{"formula": "hydroxylated anatase TiO2(001), with 4.7 terminal OH per nm²", "case": "surface Ti atom (bonded to 5 O, and to F of the adsorbate; 1.5 Å below the adsorbate-free surface's top heavy atom) beside reacted HF (split into F (on Ti) and H (on O)), coverage 0.78 per nm²", "xc": "r²SCAN ΔSCF on r²SCAN+rVV10 geometries", "remark": "its lab check passed, but had no case like this; the real surface's full reconstruction is left out; its calibration, in a metal, may not carry over; other products may be lower; less sure for a transition metal in a compound", "Ti 2p3/2 core-level binding energy (CLBE, from the surface's pre-adsorption vacuum level, aligned to one measured peak) [eV]": 463.48}